MnCrTi₂ (Fm3̄m) | LDA | elastic constant C44 21.80 GPa | Poisson's ratio (Hill average) 0.413 | longitudinal speed of sound in a polycrystal 6.080 km/s | transverse speed of sound in a polycrystal 2.345 km/s | elastic Debye temperature 340.2 K